Simulation summary

Crystal, Case, Functional, Remark, Result
hexagonal ZnO (P63mc) with Be substituting for 6.25% of the Zn atoms (2.6×10²¹ cm⁻³), "regularly spaced neutral dopants, constrained to the pristine r2SCAN cell", DFT (r2SCAN), not checked against measurements, mean linear strain ε_lin if the fixed-cell constraint were released -0.987 %; (c − c₀)/c₀ expected on cell optimisation -0.935 %; lattice strain perpendicular to the c axis upon cell relaxation -1.012 %; lattice strain Δa/a0 normalised by the number of dopant atoms per unit volume -3.73 Å^3; computed band gap change due to dopant-induced lattice strain alone 0.043 eV
"atomic O adsorbed on hydroxylated rutile SnO2(110), with 4.7 terminal OH and 4.7 bridging OH per nm²", surface coverage 0.78 /nm², r²SCAN+rVV10, "not checked against measurements; depends on the slab's thickness; at best metastable, as a reacted form is lower in r2SCAN+rVV10; a bond of the surface opens", "energy of adsorption, negative when adsorption is favorable -1.41 eV; adsorption energy E_ads, with ½ E(O2) as the adsorbate reference 1.42 eV"
Sc_Al–V_N complex at the 180° (10-10) domain wall in wurtzite AlN, "zigzag inversion domain boundary IDB*, charge state +1, defect at fractional coordinates (0.333, 0.667, 0) and (0.333, 0.667, 0.5) of the non-polar parent cell, one defect per 93 Å² of wall", r²SCAN+rVV10, "not checked against measurements; uncorrected for its images' field, which can attract the wall", defect–domain-wall binding energy (positive = attractive) 0.213 eV; abs(ΔE) between the two domains 0.225 eV
InAs (F-43m) with Te replacing 3.12% of the As atoms (5.6×10²⁰ cm⁻³), "periodically arranged neutral impurities, cell dimensions from r2SCAN+rVV10 for the undoped crystal, no spin-orbit interaction", LAK on r²SCAN geometries, the same calculation in HSE06 missed its lab check, "computed ΔEg (undoped host, same electron density, jellium background) -0.007 eV"